DFT results

formula  symmetry  case  method  remark  result
Hf1 Mg1 O6 Sc2  R3, No. 146  n-type carriers  HSE06 with spin–orbit coupling  -  thermopower at 600 K for a doping level of 1e+18 cm⁻³ -853 μV/K; thermopower at 600 K for a doping level of 1e+19 cm⁻³ -655 μV/K; thermopower at 600 K for a doping level of 1e+20 cm⁻³ -457 μV/K; thermopower at 600 K for a doping level of 1e+21 cm⁻³ -260 μV/K
pharmacolite (CaHAsO4·2H2O)  -  holes  HSE06 with spin–orbit coupling  The holes are so heavy that they may hop rather than move in bands, which the calculation assumes  thermopower at 600 K for a doping level of 1e+18 cm⁻³ 811 μV/K; thermopower at 600 K for a doping level of 1e+19 cm⁻³ 612 μV/K; thermopower at 600 K for a doping level of 1e+20 cm⁻³ 414 μV/K; thermopower at 600 K for a doping level of 1e+21 cm⁻³ 214 μV/K
Mg(H2PO4)2·2H2O  P21/c  electrons  HSE06 with spin–orbit coupling  -  thermopower at 600 K for a doping level of 1e+18 cm⁻³ -493 μV/K; thermopower at 600 K for a doping level of 1e+19 cm⁻³ -298 μV/K; thermopower at 600 K for a doping level of 1e+20 cm⁻³ -124 μV/K
zircon-type NbBO4  -  holes  HSE06 with spin–orbit coupling  -  thermopower at 600 K for a doping level of 1e+18 cm⁻³ 712 μV/K; thermopower at 600 K for a doping level of 1e+19 cm⁻³ 514 μV/K; thermopower at 600 K for a doping level of 1e+20 cm⁻³ 317 μV/K; thermopower at 600 K for a doping level of 1e+21 cm⁻³ 137 μV/K